compound; space group; case; method; remark; result
CoSc2ZrO6; Pcca; -; r²SCAN+U; the magnetic order is undecided; net spin moment 0.00 μB/atom
LuFe2SiC; Cmcm; double counting: fixed, bands: pbesol, kelvin: 600; PBEsol+DMFT at 600 K with a fixed double counting; -; magnetic-ion contribution to the states at the poorer edge of the DMFT gap (0 if there is no gap or a wide band sets it) 0.00 %
RuSiO5; C2/c; -; r²SCAN+rVV10; the magnetic order is undecided; net spin moment 0.00 μB/atom
CaCSbF; Pm; -; DFT-r2SCAN; -; volume 18.8 Å3/atom
Li3Cu2Mg2Cr3O10; C2/m; -; r²SCAN+U; -; calculated minimum direct band gap 1.24 eV
WGe2(210); Pnma; -; DFT-r2SCAN; -; work function 4.62 eV
ZrTiWS7; P1; -; r²SCAN+rVV10; -; net spin moment 0.00 μB/atom
CuMgNiCoSe4; P21/m; -; r²SCAN+rVV10; -; "mass per unit volume 6.13 g cm⁻³; E_hull (compound itself excluded from the hull) 146 meV per atom; cohesion energy 3.81 eV atom⁻¹; total DOS at the Fermi energy 0.25 per eV per atom"